Computed values

When tetragonal CaLa2Cu2O6 [I4/mmm] is calculated with r2SCAN (remark: without LO-TO splitting), the highest zone-center phonon frequency is 651 cm-1.
We ran r2SCAN on tetragonal BaAg6Se4 [I4/mmm] (remark: has imaginary modes; without LO-TO splitting) and found that its highest zone-center phonon frequency is 169 cm-1.
We ran r2SCAN on PrBS3 [Pna21] (remark: without LO-TO splitting) and found that its highest zone-center phonon frequency is 878 cm-1.
We ran r2SCAN on Ca2Ru2O7 [Fd-3m] (remark: without LO-TO splitting) and found that its highest zone-center phonon frequency is 764 cm-1.
We ran r2SCAN+U+rVV10 on monoclinic Al2TiCl8 [C2/c] (remark: without LO-TO splitting) and found that its highest zone-center phonon frequency is 547 cm-1.
When tetragonal Ga2MoO6 [P42/mnm] is calculated with r2SCAN (remark: without LO-TO splitting), the highest zone-center phonon frequency is 842 cm-1.
When monoclinic Pr3Si2S8Br [C2/c] is calculated with r2SCAN (remark: without LO-TO splitting), the highest zone-center phonon frequency is 570 cm-1.
We ran r2SCAN on monoclinic BaAg(SeO3)2 [C2/c] (remark: without LO-TO splitting) and found that its highest zone-center phonon frequency is 843 cm-1.